- CaBiS2Cl in C2/m: r2SCAN+D4 directionally averaged hole effective mass (harmonic mean) 1.842 m_0
- orthorhombic SnGe$_5$Si$_2$ in Amm2, #38: MACE-MPA-0 (machine-learned potential) lowest Γ-point phonon frequency excluding acoustic modes (imaginary reported as negative) 60.53 cm^-1
- tetragonal Y$_2$AuO$_2$ in I4/mmm, #139: DFT-LDA lowest Γ-point phonon frequency excluding acoustic modes (imaginary reported as negative) 62.81 cm^-1
- rhombohedral TaHfCN in R3m, #160: r2SCAN+SOC heat of formation -1.3 eV per atom
- monoclinic Pt$_4$Te$_4$SSe$_3$ in Cm, #8: rVV10 crystallographic density D$_x$ 9.001 g/cm3, mean nearest-neighbour (NN) spacing 2.599 Å, cell length a 13.65 Å, lattice parameter b 7.888 Å, c 5.344 Å, ⟨d⟩ from the Pt site to its 6 NNs 2.653 Å
- rhombohedral CdZn$_3$Se$_4$ in R3m, #160, (11$\bar{2}$0)-plane biaxial strain: -1.2%: r2SCAN+D3(BJ) energy relative to the unstrained structure 2.396 meV/atom, mean in-plane stress σ$_∥$ (positive = tensile) -1.351 GPa
- trigonal SrYPt$_2$Zn$_2$ in P$\bar{3}$m1, #164: DFT (PBEsol) lowest Γ-point phonon frequency excluding acoustic modes (imaginary reported as negative) 67.01 cm^-1
- tetragonal NbIrCo$_2$ in P4/mmm, #123, (110)-plane biaxial strain: +0.8%: HSE06 hybrid DFT lowest Γ-point phonon frequency excluding acoustic modes (imaginary reported as negative) 151.8 cm^-1